| Compound | Space group | Theory | Local magnetic moment on Ce excluding the Er 4f moments [Bohr magnetons] |
|---|---|---|---|
| potassium cerium erbium selenide K₂CeErSe₄ | No. 10 | r²SCAN+rVV10 | 1.01 |
| cerium erbium selenide CeErSe₃ | No. 63 | r²SCAN+rVV10 | 0.99 |